First-principles data

compound	symmetry	case	functional	remark	result
interstitial H near the interface of SiO2 on relaxed Si0.25Ge0.75(001)	-	depth 8.6 Å in Si$_{0.25}$Ge$_{0.75}$ from interface 1, 1 Ge + 1 Si neighbours for q = +1, 1 Si for q = -1	HSE06 hybrid DFT	one site in one model; this method missed its lab check; includes rebonding	configuration coordinate displacement ΔQ for the +1/-1 transition 7.0 amu^½ Å
α-gallium mononitride	-	vacancy-fluorine pair ($\mathrm{Vac_{Ga}}$–$\mathrm{F_{i}}$), spin-polarized, total moment 2 μB at charge state 0 and 1 μB at charge state -1	HSE06 hybrid DFT	the same atoms are lower as another defect; the spin is unsure	configuration coordinate displacement ΔQ for the 0/-1 transition 1.91 amu^½ Å; maximum atomic displacement between charge states 0 and -1 0.20 angstrom
c-elemental silicon	-	carbon-carbon pair ($\mathrm{C_{Si}}$–$\mathrm{C_{Si}}$), spin-polarized, total moment 1 μB at charge state -1 and 0 μB at charge state -2	r2SCAN meta-GGA	the pair isn't bound at some charges	configuration coordinate displacement ΔQ for the -1/-2 transition 0.80 amu^½ Å; maximum atomic displacement between charge states -1 and -2 0.09 angstrom
monoclinic hafnium(IV) oxide	-	silicon-hydrogen pair ($\mathrm{Si_{Hf}}$–$\mathrm{H_{i}}$), spin-polarized, total moment 0 μB at charge state +1 and 1 μB at charge state 0	r2SCAN meta-GGA	one charge is never the lowest (negative U)	configuration coordinate displacement ΔQ for the +1/0 transition 5.06 amu^½ Å; maximum atomic displacement between charge states +1 and 0 0.62 angstrom
bixbyite diindium trioxide	Ia-3, no. 206	nitrogen-vacancy pair ($\mathrm{N_{O}}$–$\mathrm{Vac_{O}}$), total magnetic moment 0 μB for q = +3 and 1 μB for q = +2, metastable configuration at q = +2	HISS	one charge is never the lowest (negative U); the pair isn't bound at some charges	configuration coordinate displacement ΔQ for the +3/+2 transition 2.72 amu^½ Å; maximum atomic displacement between charge states +3 and +2 0.14 angstrom
α-quartz silicon(IV) oxide	P3$_{2}$21, no. 154	fluorine-tin pair ($\mathrm{F_{O}}$–$\mathrm{Sn_{Si}}$), total magnetic moment 1 μB for q = 0 and 0 μB for q = -1, metastable configuration at q = 0	DD-r²SCAN	it has rearranged away from the named sites	configuration coordinate displacement ΔQ for the 0/-1 transition 6.21 amu^½ Å; maximum atomic displacement between charge states 0 and -1 0.69 angstrom
3C-carborundum	-	tungsten substitutional on silicon, spin-polarized, total moment 0 μB at charge state +2 and 1 μB at charge state +1	DD-r²SCAN	-	configuration coordinate displacement ΔQ for the +2/+1 transition 0.59 amu^½ Å; maximum atomic displacement between charge states +2 and +1 0.05 angstrom
C in place of Si close to the boundary between the SiO$_{2}$ film and the 4H-SiC(1-100) substrate	-	mixed C/O coordination (1 C, 3 O), 0.3 Å inside a-SiO$_{2}$ from interface 1	HSE06 hybrid DFT	one site in one model; a metastable level; includes a wider rearrangement of the stack; involves a charge that breaks a bond of the interface's own; this method missed its lab check; includes rebonding	configuration coordinate displacement ΔQ for the -1/-2 transition 13.7 amu^½ Å
indium gallium zinc oxide	P2/m, no. 10	vacancy-hydrogen pair ($\mathrm{Vac_{In}}$–$\mathrm{H_{i}}$), ordered-cation cell, In site, coordination number 6 (O), d$_{avg}$ = 2.19 Å, M = 1 μB (q = +1), M = 0 μB (q = 0)	HISS	one charge is never the lowest (negative U)	configuration coordinate displacement ΔQ for the +1/0 transition 3.61 amu^½ Å; maximum atomic displacement between charge states +1 and 0 0.20 angstrom
wurtzite aluminium nitride	P6$_{3}$mc, no. 186	arsenic substitutional on nitrogen, spin-polarized, total moment 1 μB at charge state +3 and 2 μB at charge state +2	HSE06 hybrid DFT	the spin is unsure	configuration coordinate displacement ΔQ for the +3/+2 transition 6.14 amu^½ Å; maximum atomic displacement between charge states +3 and +2 0.66 angstrom
beta-trisilicon tetranitride	-	interstitial tantalum atom, spin-polarized, total moment 2 μB at charge state +3 and 3 μB at charge state +2	DD-r²SCAN	-	configuration coordinate displacement ΔQ for the +3/+2 transition 0.62 amu^½ Å; maximum atomic displacement between charge states +3 and +2 0.04 angstrom
zinc-blende gallium monoarsenide	F-43m, no. 216	boron-vacancy pair ($\mathrm{B_{Ga}}$–$\mathrm{Vac_{As}}$), spin-polarized, total moment 0 μB at charge state +3 and 1 μB at charge state +2	r2SCAN meta-GGA	one charge is never the lowest (negative U)	configuration coordinate displacement ΔQ for the +3/+2 transition 5.03 amu^½ Å; maximum atomic displacement between charge states +3 and +2 0.38 angstrom
α-quartz GeO2	P3121	Al on Ge's site, net spin 1 μB at charge 0 and 0 μB at charge -1	r2SCAN meta-GGA	-	configuration coordinate displacement ΔQ for the 0/-1 transition 1.82 amu^½ Å; maximum atomic displacement between charge states 0 and -1 0.09 angstrom
anatase (titanium(IV) oxide)	-	bismuth substitutional on titanium, spin-polarized, total moment 1 μB at charge state 0 and 0 μB at charge state -1	DD-r²SCAN	one charge is never the lowest (negative U)	configuration coordinate displacement ΔQ for the 0/-1 transition 1.51 amu^½ Å; maximum atomic displacement between charge states 0 and -1 0.12 angstrom
alpha-aluminum(III) oxide	R-3c, no. 167	mercury substitutional on aluminum, spin-polarized, total moment 0 μB at charge state -1 and 1 μB at charge state -2	r2SCAN meta-GGA	-	configuration coordinate displacement ΔQ for the -1/-2 transition 2.13 amu^½ Å; maximum atomic displacement between charge states -1 and -2 0.12 angstrom
BN	F-43m	Cr on B's site, net spin 2 μB at charge +1 and 3 μB at charge 0	HSE06 hybrid DFT	-	configuration coordinate displacement ΔQ for the +1/0 transition 1.00 amu^½ Å; maximum atomic displacement between charge states +1 and 0 0.11 angstrom